| crystal | case | method | Bader charge on the adsorbate (net) [e] | ΔWF on adsorption [eV] | harmonic ν_max of the adsorbate [1/cm] |
|---|---|---|---|---|---|
| adsorbed OH on Ir(211) with preadsorbed CH2CHCH2 at 1.8 per nm² | cell cross-section 1.09 nm^2 | rev-vdW-DF2 | -0.43 | 0.09 | 3579 |
| COOH adsorbed on Ru(0001) precovered with 5.9 CH3 per nm² | 1.02 nm² cell | rev-vdW-DF2 | -0.47 | 0.57 | 3540 |